Computed values

Task: estimate the r2SCAN result for AlCuSiTe4 (space group #82) (-3% biaxial (001) strain at constant perpendicular cell length).
Answer: E(ε) − E(0) 13.70 meV atom⁻¹ and ⟨σ_∥⟩ (tension positive) -2.586 GPa

Task: estimate the PBEsol result for GaZn2PN4 (space group #82).
Answer: elastic-constant Debye temperature T_D 651.4 K

Task: estimate the r2SCAN result for InBa2SbP (space group #11) (under 2 GPa).
Answer: near-Fermi-level density of states (DOS, window half-width ≈ 0.2 eV) 0.469 states/eV per atom

Q: What does r²SCAN+D3(BJ)-ATM give for Ag7Au3 (space group #12)?
A: The volume per atom is 17.1 Å³/atom.

Task: estimate the r2SCAN result for ZnMo2C (space group #160).
Answer: volume per atom 13.1 Å³/atom

Q: What does HSE06+D3(BJ) give for C14H8Te2 (space group #14)?
A: The calculated band-gap energy is 2.52 eV.

Task: estimate the MACE-MPA-0 (machine-learned potential) result for IrCo5 (space group #123) (-1% equibiaxial strain in (001)).
Answer: volume per atom 11.6 Å³/atom

Q: What does PBEsol give for SnPtLa (space group #216)?
A: The ρ is 9.618 g/cm³, the ⟨d_NN⟩ is 2.939 angstrom, the unit-cell parameter a is 6.787 angstrom and the mean distance between the lanthanum site and the 4 closest atoms is 2.939 angstrom.